First-principles data

* AuFeP in P-62m: PBE mean atomic volume 15 Å^3/atom
* orthorhombic SnCuAg2 in Pmm2, No. 25, +3% biaxial strain in the (010) plane: PET-OMAD-S (machine-learned potential) mean atomic volume 17 Å^3/atom